1. gas-phase ion-pair formation e⁻ + BMe2(PH3) → BMe(PH3)⁺ (rearranged) + CH3⁻ + e⁻: ωB97M-V//ωB97X-D3(BJ) (remark: not checked against measurements; a structure keeps a stray imaginary mode) thermochemical threshold E_th(0 K) 9.58 eV